Computed values

monoclinic In₅N₂P₃ in Cm, In-site Pb (site 4 of 5), 1 in 15 by DFT-PBEsol -> density of states within about 0.4 eV of the Fermi level 0.110 states/eV per atom
rhombohedral Ge₃C (11-20) in R3m, 5.5 Å film by DFT (r2SCAN) -> density of states within about 0.2 eV of the Fermi level 0.443 states/eV per atom